otherwise bare GaN(10$\bar{1}$0), reaction H2(g) + CH3* → H* + CH4(g) (exchange with a surface group; the molecule's H atom bonds to the surface group's C atom, and the rest of the molecule stays on the surface) at a surface Ga atom, H adsorbed on a neighbouring N atom, 1.32 nm² slab cell by ωB97M-V//r2SCAN+rVV10 (remark: not checked against measurements) -> adsorption energy before reaction (negative if bound) -0.18 eV, reaction energy (from the separated reactants to the separated products) 0.39 eV, reaction energy (from the separated reactants to the adsorbed products, before desorption) 0.05 eV, desorption energy of the gaseous product 0.34 eV
α-cristobalite SiO$_2$(101) surface with a single-silanol density of 4.9 nm⁻², reaction O-H* + Hf(OiPr)4 → O-Hf(OiPr)3* + iPrOH (first ligand exchange), periodic surface cell, 1.63 nm² by HSE06-D3(BJ)//r2SCAN+rVV10 (remark: not checked against measurements) -> adsorption energy before reaction (negative if bound) -1.64 eV, reaction energy (from the separated reactants to the separated products) -1.43 eV, reaction energy (from the separated reactants to the adsorbed products, before desorption) -2.21 eV, desorption energy of the gaseous product 0.77 eV
α-AlF$_3$(01$\bar{1}$2) at its sixfold-coordinated site, ligand transfer F* + SiHCl(CH3)2 → Cl* + SiHF(CH3)2, which hands Cl to a top Al atom (originally bonded to 6 F), 1.92 nm^2 surface supercell by RPBE//r2SCAN+rVV10 (remark: not checked against measurements) -> adsorption energy before reaction (negative if bound) -0.05 eV, reaction energy (from the separated reactants to the separated products) 0.09 eV, reaction energy (from the separated reactants to the adsorbed products, before desorption) -0.38 eV, desorption energy of the gaseous product 0.47 eV
bare Au(111), etch step HBr(g) → Br (on 3 Au) + H (on 1 Au) (HBr breaking its H-Br bond), 1.16 nm² cell by RPBE//r2SCAN+rVV10 (remark: not checked against measurements) -> adsorption energy before reaction (negative if bound) 0.14 eV, reaction energy (from the separated reactants to the product) 0.41 eV
2×1-reconstructed clean Si(001), reaction Si2H6(g) → Si2H5* + H* (dissociative adsorption; Si2H5 goes to the Sb atom and H to the Si atom) at the two atoms of one dimer (bare Si and bare Sb), periodic surface cell, 2.36 nm² by rev-vdW-DF2//r2SCAN+rVV10 (remark: not checked against measurements) -> adsorption energy before reaction (negative if bound) -0.60 eV, reaction energy (from the separated reactants to the product, at the best site found) -0.91 eV
hydrogen-terminated Si(111) surface, reaction AsH3(g) + H* → AsH2* + H2(g) (exchange with a surface group; the two bonds swap partners) at a surface Si atom, slab area 1.15 nm² per cell by HSE06-D3(BJ)//r2SCAN+rVV10 with a CCSD(T) cluster correction (remark: not checked against measurements) -> adsorption energy before reaction (negative if bound) -0.19 eV, reaction energy (from the separated reactants to the separated products) -0.46 eV, reaction energy (from the separated reactants to the adsorbed products, before desorption) -0.52 eV, desorption energy of the gaseous product 0.05 eV
aminated monoclinic HfO2(001), with 3.8 bridging NH2 and 3.8 bridging OH per nm², reaction N-H* + HfCl4 → N-HfCl3* + HCl (first ligand exchange), periodic surface cell, 1.06 nm² by r2SCAN+rVV10 (remark: not checked against measurements) -> adsorption energy before reaction (negative if bound) -2.40 eV, reaction energy (from the separated reactants to the separated products, at the best site found) -0.97 eV
unpassivated MgO(100) surface, etch step SOCl2(g) → Cl (on 1 Mg) + SOCl (on 2 Mg and 1 O) (SOCl2 breaking its S-Cl bond), supercell cross-section 1.41 nm² by rev-vdW-DF2//r2SCAN+rVV10 (remark: not checked against measurements) -> adsorption energy before reaction (negative if bound) -0.67 eV, reaction energy (from the separated reactants to the product) -1.16 eV